First-principles data

At the r2SCAN meta-GGA level, tetragonal SrCaCo8Sn4 (space group I422, tetragonal) shows a net spin moment of 0.98 μB/atom.
According to r2SCAN meta-GGA, tetragonal TiNb5Ir2 (space group P-4m2, tetragonal) has a formation energy from the elements of -0.54 eV per atom.